DFT-r2SCAN run on Rb2LiScF6 (Fm-3m, No. 225) finished: modulus of rigidity = 22 GPa, Young's modulus of elasticity = 58 GPa
DFT-PBEsol run on Sc3Co2 (C2/m) finished: modulus of rigidity = 25 GPa, Young's modulus of elasticity = 70 GPa
r2SCAN+rVV10 run on antifluorite Na2Se (Fm-3m) finished: modulus of rigidity = 17 GPa, Young's modulus of elasticity = 42 GPa
r2SCAN+rVV10 run on LiInSi2O6 clinopyroxene finished: modulus of rigidity = 63 GPa, Young's modulus of elasticity = 159 GPa